First-principles data

When PdTaTe4 (Cm) (biaxially strained by +0.5% in the (100) plane) is calculated with MGGAC, the density of electronic states g(E) within roughly 0.2 eV on either side of the Fermi level is 0.539 states/eV per atom.